Simulation summary

4H-SiC, Ti-O pair (Ti_Si–O_i), 4H, k site of the Si sublattice, charge state -1 with S = 1/2, near-Cs symmetry by HSE06 (remark: this charge is never the stable one; sensitive to the k-mesh) => summed spin population Σρ(C) 0.17 electrons, summed spin population Σρ(O) 0.01 electrons, summed spin population Σρ(Si) 0.35 electrons, summed spin population Σρ(Ti) 0.47 electrons